Calculated properties

c-Si, arsenic–nitrogen complex (AsSi–NSi), trigonal C_3v center, charge q = 0
functional: HSE06 at r²SCAN's lattice
average N–Si bond length (3 bonds of the defect N, 64-site supercell, single k-point): 1.832 Å